DFT results

At the r2SCAN molecular dynamics level, one impact of a neutral 25 eV Br atom on clean Si(100)-p(2×2) with buckled dimers (snapshot at peak force on a projectile launched straight down at a 0 K slab, toward a spot 0.1 Å from the highest Si atom, on a line 0.10 Å from a top Si and 1.82 Å from another Si 1.4 Å below the top) (remark: one trajectory, not a mean) shows a force experienced by the projectile of 38.6 eV/Å, a distance between the projectile and the nearest Si atom of 1.60 Å, a projectile position along the inward surface normal, with the highest host atom as zero of -1.45 Å and a kinetic energy carried by the projectile of 15.36 eV.